First-principles data

At the SCAN0 level, InZn$_2$AgSe$_4$ (No. 121) (ε$_{biax}$ = -1.5% in the (001) plane) shows a calculated band gap of 2.40 eV.

According to DFT-LDA, scandium sesquioxide (No. 148) has a calculated band gap of 4.14 eV. Experimentally, Sc2O3 (bixbyite, Ia-3) has a band gap of 6.3 eV.

At the CAM-B3LYP level, Mg$_7$Se$_2$Te$_5$ (No. 160) (+3.6% [11$\bar{2}$0]/[0001] shear strain) (remark: doubtful: the k-mesh, or the interpolation on it, may be too coarse) shows a calculated band gap of 7.71 eV.

At the LAK level, RhIn2 (Fm-3m) shows a calculated band gap of 0.00 eV.

At the DSH level, Li3NbO4 (I4/mmm) (at 6 GPa) shows a calculated band gap of 3.37 eV.

According to HSE06 hybrid DFT, Zn$_2$CdMgS$_4$ (No. 121) (-1.5% uniaxial deformation along [110]) has a calculated band gap of 3.19 eV.

At the HSE06 hybrid DFT level, Zn$_3$MgSe$_2$STe (No. 6) shows a calculated band gap of 2.08 eV.

According to DD-RSH-CAM, AlInMgSe$_4$ (No. 82) has a calculated band gap of 3.34 eV.